DFT results

Within DFT (r2SCAN), HAuO$_{2}$ (space group Pnnm) (at 10 GPa) is found to have a cell volume per atom of 9.3 Å³ per atom.

Within DFT (r2SCAN), FeRhNi$_{2}$ (space group P3m1) (remark: doubtful: it includes the strain energy of another functional's geometry) is found to have a formation energy per atom of 0.04 eV per atom.

Within HSE06@PBE, Al2PSb (space group R3m) is found to have a computed VBM–CBM gap of 0.98 eV.

Within DFT (PBE), YAl$_{2}$Si$_{2}$ (space group P$\bar{3}$m1) is found to have a formation energy per atom of -0.40 eV per atom.